{"compound": "Pca2₁ Hf₀.₅Zr₀.₅O₂ with 3.12% Ca on cation sites, compensated by vacancies on 1.56% of O sites", "system": "on a (001) polar-phase template at 0% epitaxial strain, in its own energetically favored orientation, one Zr₁₆Hf₁₅CaO₆₃ quasirandom configuration", "method": "DFT-PBEsol", "remark": "not checked against measurements", "relative energy (polar Pca2_1 film = 0) [meV per formula unit]": 0.0}
{"compound": "α-cristobalite SiO₂(101) with a single-silanol density of 4.9 × 10^14 cm⁻²", "system": "etch step (*CH2)(*O)2SiF + H2O(g) → (*O)2SiF(OH) + *CH3 (H2O breaking the Si-C back bond; CH2 in place of one of the site's O neighbours), 1.63 nm^2 surface supercell", "method": "r²SCAN+rVV10", "remark": "not checked against measurements", "E_ads before reaction (negative = bound) [eV]": -0.60, "energy of reaction, separated reactants to product [eV]": -0.13}
{"compound": "an N dangling bond (backed by two Si and one Ga) near the interface of Si3N4 on the polar faces of Al0.25Ga0.75N", "system": "1.4 Å into the amorphous Si3N4 from interface 1, the metal face, (0001), of Al0.25Ga0.75N against Si3N4, total charge +1, reaction: N-H + H on an anion → bare N + H2", "method": "r²SCAN + transition-state theory with a kT/h prefactor", "remark": "one path at one site in one model; a lower spin state wasn't relaxed; not checked against measurements", "log10 kf (kf in s⁻¹, ZPE-corrected) at 125 °C": -40.6, "log10 kf (kf in s⁻¹, ZPE-corrected) at 400 °C": -18.5}
{"compound": "formation of adsorbed Cp and SiH₂ from adsorbed cyclo[CH(SiH₂)CHCHCHCH] on silicon-terminated C49-TiSi₂(021) (axis convention a < c < b)", "method": "rev-vdW-DF2", "breaking Si-C bond distance at the TS [Å]": 2.35, "modulus of the imaginary harmonic frequency of the transition structure on a rigid slab [cm-1]": 94, "transition-state net Bader charge of the adsorbate [e]": -0.64, "E_ZPE(TS) − E_ZPE(IS) [eV]": -0.01}
{"compound": "Al/Rh-terminated RhAl(110) with adsorbed Al(C₂H₅)₂Cl", "method": "rev-vdW-DF2", "intramolecular Al–Cl bond length of the adsorbed species [Å]": 2.35}
{"compound": "Zr substituting for Hf at the 180° domain wall on (100) in ferroelectric orthorhombic (Pca2_1) HfO₂", "system": "DW type: tetragonal pattern conserved with no polar-layer offset, charge: 0, defect position in nonpolar parent cell: (0.5, 0, 0.5), DW area per defect: 51 Å², DW motion: O stays in its cation tetrahedron", "method": "LDA on r²SCAN+rVV10 geometries", "remark": "not checked against measurements; depends on the cell's width", "pristine-wall migration barrier for the same area of wall [eV]": 0.316}
{"compound": "polar orthorhombic (Pca21) Hf0.5Zr0.5O2 with Ge on 6.25% of the cation sites", "system": "(001) film at -2% biaxial strain, one quasi-random Hf15Zr15Ge2O64 cell, uniform polarization reversal with oxygen crossing the cation planes, through Pbcm", "method": "r²SCAN+rVV10", "remark": "not checked against measurements", "activation barrier for ferroelectric switching [meV per formula unit]": 135.2, "energy offset of the reversed-polarization state from the starting state, without dopant migration [meV per formula unit]": 2.1, "c-axis spontaneous polarization, half the polarization change on switching [μC/cm2]": 74.1}
{"compound": "S substituting for Ru at the Σ9 (221)[1-10] symmetric tilt grain boundary in CsCl-type RuAl", "system": "1.25 solute atoms per nm²", "method": "r²SCAN + Landauer transport", "remark": "this method missed its lab check on pure metals' clean boundaries; may not be converged", "impurity-induced excess boundary resistance (resistance × area) [fΩ m²]": 0.252, "resistance-area product [fΩ m²]": 1.10, "mean electron reflectance [%]": 60.3, "G/A (Landauer) [×10¹⁵ S/m²]": 0.5471}
{"compound": "amorphous multicomponent oxide with In, Ga and Zn cations in a mole ratio of 10:1:1", "system": "H atom (of a hydroxyl; nearest O at 0.973 and 2.21 Å; its O has In at 2.11 Å (which has 6 O), In at 2.13 Å (6 O)) at interstitial H (charge +1; as a hydroxyl; nearest metals In at 2.6 Å, In at 2.6 Å, Ga at 2.7 Å, In at 3.1 Å and Zn at 3.2 Å)", "method": "LAK on r²SCAN geometries", "remark": "such values missed their lab check, which had only other elements; a learned potential made the glass", "²H quadrupolar coupling constant (C_Q) [MHz]": 0.275, "ηQ": 0.06}
{"compound": "tetragonal BaRh₂B₂", "space_group": "I4/mmm", "system": "at the r2SCAN equilibrium geometry", "method": "LAK + Boltzmann transport with a constant mean free path", "remark": "the same calculation in r2SCAN missed its lab check; the mean Hall coefficient's sign depends on the scattering that is assumed", "ordinary RH (B ∥ a, B → 0, 295 K) [×10⁻¹⁰ m³/C]": -7.51, "low-field ordinary RH (295 K, H ∥ c) [×10⁻¹⁰ m³/C]": 17.8, "directional mean of the ordinary Hall coefficient for ωcτ ≪ 1 at 295 K (RH < 0 for electrons) [×10⁻¹⁰ m³/C]": 0.937}
{"compound": "amorphous In-Zn oxide (In:Zn = 1:5)", "system": "O atom (bonded to 1 In and 3 Zn at 2.03 to 2.21 Å), defect-free, quenched sample 2", "method": "LAK on r²SCAN geometries", "remark": "such values missed their lab check; a learned potential made the glass", "¹⁷O quadrupolar coupling constant C_Q [MHz]": -2.01}
{"compound": "tetragonal Ti₂N", "space_group": "P4₂/mnm", "system": "H in an interstitial position, in equilibrium with H₂ at 1 bar, compound phases excluded", "method": "RPBE on rescaled r²SCAN geometries", "remark": "not checked against measurements; beyond the dilute limit, so only a formal value", "log10 of the hydrogen solubility (atoms per host atom) at 100 °C": -0.1, "log10 of the hydrogen solubility (atoms per host atom) at 400 °C": -1.7}
{"compound": "Ti(N(CH3)2)4 adsorbed on Al-terminated γ-TiAl(110)", "method": "detailed balance with unit sticking on r²SCAN+rVV10//rev-vdW-DF2", "remark": "the same calculation in rev-vdW-DF2 missed its lab check on binding energies; the slab's lower magnetic state isn't used", "log10 k_des(200 °C) in s⁻¹": 4.9, "log10 k_des(300 °C) in s⁻¹": 7.9, "log10 k_des(400 °C) in s⁻¹": 10.0}
{"compound": "orthorhombic ZrSi₂", "space_group": "Cmcm", "system": "Zr vacancy", "method": "RPBE", "remark": "the same calculation in r2SCAN missed its lab check on diffusion in compounds", "defect formation energy (effective), E_f^eff, for the on-stoichiometry crystal at 300 °C [eV]": 1.02}
{"compound": "4H-SiC(000-1) surface with each topmost C atom capped by one H atom", "method": "r²SCAN ΔSCF on r²SCAN+rVV10 geometries", "vacuum-referenced Si 2p3/2 XPS binding energy of the interior component at a depth of roughly 4 Å (calibrated to a single measured peak) [eV]": 103.43, "vacuum-referenced C 1s XPS binding energy of the interior component at a depth of roughly 4 Å (calibrated to a single measured peak) [eV]": 285.88}
{"compound": "gas-phase reaction In(CH2tBu)Cl2 → InCl2 + CH2tBu", "method": "r²SCAN-D4//PBE0-D3(BJ)", "remark": "not checked against measurements", "bond dissociation energy at 298 K (as an enthalpy) [kJ/mol]": 231.4}
{"compound": "the first intermediate in the aqueous cleavage of the In-As bond of In(OH)2(H2O)-AsH2 (a cluster model of InAs) by HBr", "system": "3 further explicit waters, etchant at 1 mol/L, its parts already together, a path on which the metal first binds the new group; at this point: with the bond whole and a new group other than water on the metal", "method": "B3LYP-D4/C-PCM", "interatomic distance r(In-As) for the bond to the departing group [Å]": 2.591, "length of the new In-Br bond [Å]": 2.602, "angle between the newly formed bond and the leaving-group bond [degrees]": 122}
{"compound": "gaseous MnCp", "system": "name: (cyclopentadienyl)manganese", "method": "ωB97M-V//ωB97X-D3(BJ)", "ionisation energy (vertical) [eV]": 6.79, "adiabatic IP [eV]": 6.61}
{"compound": "gas-phase dissociative ionization e⁻ + HtBu-amd → (CH3)3CNHC(CH2)NC(CH3)3⁺ (rearranged) + H + 2 e⁻", "system": "parent molecule: N,N'-di-tert-butylacetamidine", "method": "r²SCAN-D4//ωB97X-D3(BJ)", "thermochemical threshold at 0 K [eV]": 9.74}
{"compound": "gas-phase dissociation Ta(NtBu)(NMe2)3 → Ta(NtBu)(NMe2)2 + NMe2", "method": "r²SCAN-D4//ωB97X-D3(BJ)", "remark": "not checked against measurements", "BDE(0 K) [eV]": 3.75}
{"compound": "amorphous InGaZnO₄ quenched at 270 K/ps", "system": "O atom (bonded to 3 In and 2 Zn at 2.14 to 2.36 Å), quenched sample no. 7, free of defects", "method": "DFT-r2SCAN", "remark": "such values missed their lab check; a learned potential made the glass", "¹⁷O quadrupolar coupling constant C_Q [MHz]": 1.89, "ηQ": 0.80}
{"compound": "the reaction C2H2* → 2 CH* on Rh(211)", "method": "harmonic transition-state theory on rev-vdW-DF2", "remark": "this method missed its lab check on barriers; a much lower path may exist", "log10 k_fwd (s⁻¹) at 200 °C": 0.7, "log10 k_fwd (s⁻¹) at 300 °C": 2.9, "log10 k_fwd (s⁻¹) at 400 °C": 4.4, "common logarithm of the rate constant of the back reaction in s⁻¹ per site, at 300 °C and unit coverages": -0.6, "log₁₀ of the surface reaction probability per collision from the gas phase at 300 °C": 0.0}
{"compound": "gas-phase reaction Ga(MeCp) → Ga + MeCp", "method": "a collision-limit estimate on ωB97M(2)//PBE0-D3(BJ)", "remark": "not checked against measurements", "maximum possible log10 k∞ at 200 °C, k∞ in s⁻¹": -21.9, "maximum possible log10 k∞ at 300 °C, k∞ in s⁻¹": -15.1, "maximum possible log10 k∞ at 400 °C, k∞ in s⁻¹": -10.4}
{"compound": "oxygen-containing 52.2° asymmetric Σ75 boundary with GB planes (3 -4 0) and (2 -11 10) in bcc molybdenum", "system": "lowest-energy structure located, 1.34 solutes per nm²", "method": "r²SCAN + Landauer transport", "remark": "this method missed its lab check on pure metals' clean boundaries", "impurity-induced excess boundary resistance (resistance × area) [fΩ m²]": 0.056, "resistance-area product [fΩ m²]": 1.00, "mean electron reflection probability for incidence from the (3 -4 0) grain [%]": 54.4, "mean electron reflection probability for incidence from the (2 -11 10) grain [%]": 53.7, "G/A (Landauer) [×10¹⁵ S/m²]": 0.5408}
{"compound": "cyclo[C(CC)CHCHC(CH₂)CHCH]* + * → cyclo[C(CC)CHCHC(CH)CHCH]* + H* over Ru(0001)", "method": "harmonic transition-state theory on r²SCAN+rVV10//rev-vdW-DF2", "remark": "the same calculation in rev-vdW-DF2 missed its lab check on barriers", "log10 k_fwd (s⁻¹) at 200 °C": 7.6, "log10 k_fwd (s⁻¹) at 300 °C": 8.5, "log10 k_fwd (s⁻¹) at 400 °C": 9.2, "common logarithm of the rate constant of the back reaction in s⁻¹ per site, at 300 °C and unit coverages": 7.4}
{"compound": "wurtzite AlN co-doped with Zn (16.7% of cation sites) and Si (16.7% of cation sites)", "system": "(0001) layer biaxially strained by -3%, one Al₃₂Zn₈Si₈N₄₈ quasirandom cell, no configurational averaging", "method": "HSE06 on r²SCAN+rVV10 geometries", "remark": "this method missed its lab check", "calculated VBM–CBM gap (counting any defect levels) [eV]": 4.03}
{"compound": "interstitial La in amorphous AlN", "system": "charge state +3, EF at midgap, averaged over the lowest-energy site of each cell", "method": "DFT-r2SCAN", "remark": "not checked against measurements; a learned potential made the glass; the glass settled further in some cells", "E_sol (ref. bulk La) [eV]": 0.34, "solution energy relative to a free La atom [eV]": -3.59}
{"compound": "a-Al₂O₃ functionalized with OH at 7.2 groups/nm²", "system": "surface O atom (bonded to Cl of the adsorbate; accepting an H bond from O; 0.3 Å below the adsorbate-free surface's top heavy atom) beside reacted ClF3 (split into ClFO (with O from the slab, with no bond to the surface) and 2 × F (on Al)), adsorbed at a surface density of 0.90 × 10¹⁴ per cm²", "method": "r²SCAN ΔSCF on r²SCAN+rVV10 geometries", "remark": "its lab check passed, but had no case like this; one small patch, and a learned potential made the glass; the surface is metastable, as it has a lower form; other products may be lower; less sure, as electrons probably drifted into a level that the hole pulls down", "EB(O 1s) (adsorbate-free surface E_vac = 0, calibrated to one experimental line) [eV]": 538.16, "ΔBE(O 1s) vs. the substrate peak [eV]": 2.13, "final-state term of ΔEB(O 1s) relative to the substrate peak [eV]": -0.13}
{"compound": "HfZrO4", "space_group": "Pc", "system": "Al on Zr's site, an ordered alloy, in its lowest form at each charge", "method": "DFT-HSE06", "remark": "not checked against measurements", "V_rel (q = -1, EF = VBM) [Å^3]": -2.3, "relaxation volume in charge state -1 with the Fermi level at the conduction band minimum [Å^3]": -4.1, "strain derivative of the defect formation energy, dE_f/dε, for biaxial tension in the (001) plane, q = -1, EF at the VBM [meV/%]": 43, "first derivative of the defect formation energy with respect to tensile strain, [100] uniaxial stress, q = -1, Fermi level pinned at the top of the valence band [meV/%]": -3}
{"compound": "gas-phase dissociative ionization e⁻ + Ru(EtCp)Me(CO)2 → RuMe(CO)2⁺ + EtCp + 2 e⁻", "method": "ωB97M-V//ωB97X-D3(BJ)", "remark": "not checked against measurements", "thermochemical threshold at 0 K [eV]": 11.35}
{"compound": "polar orthorhombic (Pca21) HfO2 with Er on 6.25% of the cation sites and compensating vacancies on 1.56% of the O sites", "system": "stress-free, one quasi-random Hf30Er2O63 cell", "method": "r²SCAN+rVV10", "remark": "not checked against measurements", "tr(ε∞)/3": 4.67}
{"compound": "single gas-phase pair of neutral Cs and Tl atoms", "system": "lowest-energy state found, zero impact parameter, as a function of c.m. collision energy", "method": "scalar-relativistic PBE0", "remark": "not checked against measurements", "distance of closest approach r0 at E = 300 eV [Å]": 1.055, "distance of closest approach r0 at E = 1000 eV [Å]": 0.790, "distance of closest approach r0 at E = 3000 eV [Å]": 0.579}